Calculations on TlSrFe2Cl8 in #12 with r2SCAN+U+rVV10 yield a magnetization of 0.30 T and a spin polarization P at the Fermi energy of -100 %. With r2SCAN+rVV10, we obtain for KSn2I5 in #140 a hole eff. mass (ab plane) of 1.4 m_0 and a m*h,∥c of 2.5 m_0. With r2SCAN+U, we obtain for Rb(UO2)2(C2O4)2(OH)·2H2O in P21/m a principal component of the electric field gradient at the rubidium site of -3.36 ×10²¹ V/m², a Rb quadrupolar asymmetry parameter ηQ of 0.19, a magnitude of CQ(Rb) of 10.8 MHz, a highest NQR transition frequency for Rb of 5.45 MHz, a principal component of the electric field gradient at the uranium site of 110 ×10²¹ V/m² and a U quadrupolar asymmetry parameter ηQ of 0.15. Calculations on Cu3Ag in #166 with r2SCAN yield a V/N of 13.1 Å^3/atom.